compound, symmetry, expt., functional, remark, formation energy per atom [eV atom⁻¹]
SrCaMgPBi, #36, -, DFT-HSE06, -, -1.0
ordered Cd0.5Hg0.5S, #26, -, DFT-PBEsol, -, -0.4
CsLiS, P4/nmm, -, DFT-r2SCAN, -, -1.4
CrSi2, Fddd, "CrSi2 (P6222): formation enthalpy = -19.14 kcal/mol, or -0.2767 eV/atom (298 K)", DFT-r2SCAN, -, -0.2
La5ScIn2N2, #139, -, DFT-r2SCAN, -, -1.0
Rb2CsKAg4S4, C2/m, -, DFT-HSE06, -, -0.7
Mg3ZrTi2N6, #12, -, PET-OMAD-S (machine-learned potential), -, -1.5
Co4Si3Ge5, P-43m, -, optB88-vdW, doubtful: it includes the strain energy of another functional's geometry, -0.1
HfRhPdCu, Pmmm, -, DFT-PBEsol, -, -0.7
SrNiSi2, #160, -, SevenNet-0 (machine-learned potential), -, -0.5
Na4Ag2Br3Cl3, #38, -, AM05, -, -1.3
Pb4SiGe3, P3m1, -, DFT-HSE06, -, 0.3